chalcopyrite LiGaTe2, (110) slab, against: water | r2SCAN+rVV10 | semilocal ionisation energy: 5.66 eV | semilocal electron affinity: 3.63 eV
cubic Lu2Sc2C3 (No. 199), (100) slab, atoms: as cut | r2SCAN+rVV10 | semilocal ionisation energy: 3.84 eV | semilocal electron affinity: 3.19 eV